DFT results

## rhombohedral InBPSb (#160)
PET-OMAD-S (machine-learned potential) results
formation energy: 0.1 eV per atom

## Ca3Ni2Ga7 (R-3m)
GGA-PBE results
formation energy: -0.4 eV per atom